DFT results

Task: estimate the r²SCAN on r²SCAN+rVV10 geometries result for a surface Ir atom (bonded to 9 Ir, and to S of the adsorbate; 0.1 Å above the adsorbate-free surface's top heavy atom) beside intact adsorbed H2S on clean (111) surface of iridium (0.98 nm⁻² coverage) (remark: at best metastable, as a reacted form is lower).
Answer: Q_Bader of Ir (ground state) -0.01 e and Ir Bader charge (core-hole state, incl. hole charge) -0.16 e